Computed values

[r2SCAN meta-GGA] Sr2YPt4Ga3 [P-4m2]: states at Fermi level with spin-orbit coupling = 0.56 per eV per atom